ωB97M-V/SMD//B3LYP-D4 with no outer waters gives aqueous [Mo(C3H2O4)(H2O)4]⁺ (octahedral, quartet, ligand bound by 2 carboxyl O; ligand, in any protonation state: malonate) a Mo partial atomic charge (IAO) of 1.52 e, an IAO charge on the malonate ligand of -1.32 e, an average IAO charge per water ligand of 0.20 e, a maximum hydrogen IAO charge of 0.448 e and an integrated spin density on Mo of 2.84.